Simulation summary

Crystal	System	Method	Remark	Infrared intensity (per cell, field normal to the surface) [km/mol]
OH-terminated α-cristobalite SiO₂(101) with 4.9 single Si-OH groups per nm²	band of the bend of CH bonded to two C and Hf (the 6th highest in wavenumber of 7 such; one mode per cell) at the reacting site after the step O-H* + Hf(MeCp)2Me(OMe) → O-Hf(MeCp)Me(OMe)* + MeCpH, 1.6 nm² cell	r²SCAN+rVV10	not checked against measurements; the product may have lower forms	18